Hg<sub>3</sub>Zn<sub>3</sub>Se<sub>2</sub>Te<sub>4</sub> [Pmm2], neutral selenium vacancy (next to 4 Zn), 24-atom supercell, elemental reference states by PET-OMAD-S (machine-learned potential) → formation energy 3.07 eV
AgCuAl<sub>3</sub> [P-3m1] by HSE06 (remark: doubtful: it includes the strain energy of another functional's geometry) → formation energy -0.03 eV per atom